Calculated properties

orthorhombic Al5As3Se3 (Pmm2), 1.5 GPa by LDA → computed direct gap Eg,dir 1.147 eV
Al2Si2O7 (Fd-3m) by HSEsol → computed direct gap Eg,dir 6.019 eV
Cd2MgS2Se (Imm2) by PBE0@PBE → computed direct gap Eg,dir 3.200 eV
triclinic GaAlCu2SSe3 (P1) by M06-HF → computed direct gap Eg,dir 7.587 eV